First-principles data

## Sc₈OsIr₇ (space group Pm3̄m)
r2SCAN results
heat of formation: -1.05 eV per atom

## Sn₂Se₃ (space group Pnma), temperature: 300
r²SCAN+rVV10 results
lattice thermal conductivity along the c axis at 300 K (BTE, r2SCAN): 0.48 W/(m K)

## GeNbTe₃ (space group P3m1)
r²SCAN+D4 results
remark: the magnetic order is undecided
maximum magnetic moment on an individual atom: 0.50 μ_B
saturation magnetisation μ_0M_s: 0.00 T
absolute value of the spin polarization at E_F: 0.00 %
E(lowest non-FM order) − E(FM): -1 meV per magnetic atom

## RbLi₆SbO₆ (space group R3̄m)
r2SCAN results
shear modulus μ: 62 GPa
Young's modulus (Y): 154 GPa

## CdZn₂TeIBr₃ (space group C222₁)
r2SCAN results
total magnetic moment per atom: 0.00 μB per atom

## MgAlSbTe (space group R3m), temperature: 300
Boltzmann equation in PET-MAD, on a structure that the potential relaxed and DFT didn't results
off-diagonal fraction κ_OD/κ_L at 300 K (phonon Boltzmann transport, MLFF): 0.23 %
four-phonon scattering fraction for heat-carrying phonons at 300 K (BTE, MLIP): 19.6 %
phonon mean free path at 50% cumulative lattice thermal conductivity at 300 K (BTE, machine-learning potential): 112.5 nm
phonon thermal conductivity along a at 300 K from the BTE with MLIP force constants: 21.11 W/(m K)
MLIP-BTE κ_l ∥ b at 300 K: 21.11 W/(m K)
κ_ph ∥ c (300 K, BTE, ML potential): 14.66 W/(m K)

## GdIr₃O₆ (space group C2/m)
HSE06, on the structure from r²SCAN results
ε_∞ (HSE06): 5.38

## hexagonal La₂O₃(011̄2) (space group P3̄m1)
r2SCAN results
surface energy γ: 0.87 J m⁻²